DFT results

CSi [Cmmm], biaxially strained by +0.8% in the (001) plane / GFN1-xTB (tight binding) / energy relative to the unstrained structure 1.438 meV atom⁻¹ / average of the two in-plane principal stresses (tension taken as positive) 1.871 GPa
Au2GaMn [Fm-3m], ε = +2.4% along [110], all other strain components zero / MACE-MPA-0 (machine-learned potential) / energy relative to the unstrained structure 4.358 meV atom⁻¹ / uniaxial stress (tension positive) 3.329 GPa